DFT results

SevenNet-0 (machine-learned potential) gives Ru3NiSi4 (space group R3) a Hill-averaged shear modulus GH of 40.69 GPa, a Hill-averaged Young's modulus of 114.1 GPa, an elastic stiffness coefficient c11 of 276.6 GPa, an elastic stiffness coefficient c12 of 173.8 GPa, an elastic stiffness coefficient c13 of 149.1 GPa and an elastic stiffness coefficient c33 of 249.8 GPa.
r2SCAN predicts that monoclinic Au4Co4W (space group Cm) (remark: doubtful) has an average volume per atom of 14.7 Å3/atom.
PBEsol predicts that monoclinic SnGe5SeTe5 (space group Pm) (remark: doubtful: the gap is so narrow that the bands may be inverted) has an effective mass of electrons of 0.11 m_e.
LDA predicts that BaTi2SnO6 (space group P4/mmm) (remark: doubtful: it includes the strain energy of another functional's geometry) has a formation enthalpy of -2.99 eV per atom.
AM05 gives hexagonal Ru3PuB2 (space group P6/mmm) a formation enthalpy of -0.46 eV per atom.
HSE06+D3(BJ) gives CBr4 phase II (P = 4 GPa) a calculated direct band gap of 3.750 eV and an orientationally averaged effective hole mass (harmonic average) of 3.045 m_e.
r2SCAN gives hexagonal Co6MoNb (space group P-6m2) an average volume per atom of 11.4 Å3/atom.
rev-vdW-DF2 gives trigonal Sn3Hf2S6Se4 (space group P3m1) (P = 2 GPa) an orientationally averaged effective hole mass (harmonic average) of 0.530 m_e.
PBEsol predicts that orthorhombic CdLa2O4 (space group Cmce) (same cell size and shape as La2CuO4) has a mean nearest-neighbor separation of 2.137 angstrom and an average distance from the Cd site to its 4 nearest neighbors of 2.034 angstrom.
PBEsol predicts that orthorhombic Ir5V (space group Cmmm) has an average volume per atom of 13.8 Å3/atom.
PBEsol predicts that trigonal B3Al3As2Sb4 (space group P3m1) has a formation enthalpy of 0.36 eV per atom.
r2SCAN+D3(BJ) gives trigonal Pt3V2S3Se7 (space group P3m1) a magnetic moment of 0.17 μB per atom.
PET-OMat-S (machine-learned potential) predicts that cubic Laves phase Al2Ho ([001] axis strained uniaxially by +2.4%) (remark: not the ground state) has a strain energy per atom of 5.367 meV/atom and a uniaxial stress (+ tensile, − compressive) of 3.491 GPa.
PBEsol gives orthorhombic AuAg3Ti3 (space group Cmcm) (ordering with Cmcm symmetry, 44% of pairs unlike) an average DOS within approximately ±0.4 eV of the Fermi level of 0.636 states/eV per atom, a near-EF spin polarization of 7.69 %, a highest spin magnetic moment among all atomic sites of 0.439 Bohr magnetons and an energy measured from that of the Cmcm ordering with an unlike-pair fraction of 56% of -5.125 meV/atom.
r2SCAN+D3(BJ) predicts that BiSeI (space group P21/m) (+0.5% biaxial strain in the (100) plane) has a longest center-to-vertex distance in the I coordination polyhedron of 3.334 angstrom and an εzz (z normal to the (100) plane) of -0.672 %.
M06-2X gives monoclinic GaAl3Cd2Se8 (space group C2) a calculated direct band gap of 5.401 eV.
PBEsol gives Mn4GaSi3 (space group R3) a calculated Eg of 0.00 eV.
PET-OMat-S (machine-learned potential) predicts that tetragonal Bi2Sc4PSe (space group P4/mmm) has a formation enthalpy of -0.97 eV per atom.
HSE06 gives YAuOSe (space group Cmme) a calculated Eg of 1.30 eV.
LDA gives Ir2GaB2 (space group I4/mmm) an average DOS within approximately ±0.2 eV of the Fermi level of 0.431 states/eV per atom.
rVV10 predicts that monoclinic Zr2SSe3 (space group Cm) (remark: doubtful: it relaxed to a cell whose proportions differ from the given one's by over 8%) has a lowest zone-center optical phonon frequency (negative if imaginary) of 78.19 cm⁻¹.
rVV10 gives orthorhombic TiPt (space group Pnma) an average DOS within approximately ±0.4 eV of the Fermi level of 0.902 states/eV per atom.
vdW-DF3-opt2 predicts that BaPdO3 (space group P63/mmc) (remark: without LO-TO splitting) has a highest-frequency Γ mode without LO–TO splitting of 581 cm⁻¹.
r2SCAN predicts that Ni3Sn2In (space group Cmcm) has a formation enthalpy of -0.17 eV per atom.